Calculated properties

compound	method	remark	E_a along the proposed path (from separately adsorbed reactants) [eV]
the reaction Al(CH3)2* + RhCl3* → Al(CH3)2Cl* + RhCl2* on Al/Rh-terminated RhAl(110)	optB88-vdW//rev-vdW-DF2	the same calculation in rev-vdW-DF2 missed its lab check; close to its periodic image, so may depend on the cell's size; no saddle, as the path falls straight to the products	0.03
*Al(N(CH3)2)3 + *RuF5 → *Al(N(CH3)2)3F + *RuF4 step over the Al–Ru-terminated RuAl (110) facet	r2SCAN+rVV10//rev-vdW-DF2	the same calculation in rev-vdW-DF2 missed its lab check; the energy of spin polarization is rev-vdW-DF2's; the barrier may be far too high, as the top wasn't joined to the reactant; no saddle, as the path falls straight to the products; the slab's lower magnetic state isn't used; further bonds break past the saddle	0.35
ScBr2* + H* → ScBr* + HBr* step on Sc/Si-terminated ScSi(010) in the c < a < b axis setting	RPBE//rev-vdW-DF2	no saddle, and the path may rise further; the top lies below the separated reactants or products	3.04